Calculated properties

N vacancy plus O close to the interface between Si$_3$N$_4$ and a polar face of GaN, 1.4 Å deep in GaN, interface 1, Ga-face (0001) GaN/Si$_3$N$_4$ by HSE06 (remark: one site in one model; not checked against measurements) -> energy of reaction for passivation, with the atomic chemical potential fixed by O$_2$ molecules and E$_F$ at the centre of the GaN band gap (negative if energy is released) -5.07 eV, passivation reaction energy (negative if exothermic) from H2O, releasing H2 (Fermi level at mid-gap of GaN) -2.46 eV
trivalent silicon center (three Si-Si back bonds) plus added oxygen near the (001) Si/Si$_2$N$_2$O boundary, in the silicon, 1.0 Å away from interface 2 by HSE06 (remark: one site in one model; the site was built around H, so may be tight; a lower structure may be missing; the passivant also bonds to other atoms; not checked against measurements) -> reaction energy ΔE for passivation with a reservoir of O$_2$ molecules (Fermi level in the middle of the silicon band gap, negative when exothermic) -3.63 eV, defect passivation reaction energy from H$_2$O evolving H$_2$, exothermic negative, E$_F$ at midgap of Si -1.02 eV
a Si dangling bond (backed by two Si and one Ge) with added O near the interface of SiO2 on Si0.5Ge0.5(001) strained to Si, 0.8 Å into the Si0.5Ge0.5 from interface 2 by HISS (remark: one site in one model; the site was built around H, so may be tight; a lower structure may be missing; the passivant also bonds to other atoms; not checked against measurements) -> energy of reaction for passivation, with the atomic chemical potential fixed by O$_2$ molecules and E$_F$ at the centre of the Si$_{0.5}$Ge$_{0.5}$ band gap (negative if energy is released) -3.41 eV, passivation reaction energy (negative if exothermic) from H2O, releasing H2 (Fermi level at mid-gap of Si0.5Ge0.5) -0.65 eV
an N vacancy with added O near the interface of SiO2 on Si3N4, 1.8 Å into the amorphous Si3N4 from interface 1 by HSE06 (remark: one site in one model; the defect moves or rebonds away from this site; not checked against measurements) -> passivation reaction energy at the midgap Fermi level of amorphous Si$_3$N$_4$, chemical potential set by O$_2$ molecules (negative if exothermic) -4.95 eV, passivation energy by reaction with H$_2$O and release of H$_2$, negative if exothermic, Fermi level at midgap of amorphous Si$_3$N$_4$ -2.33 eV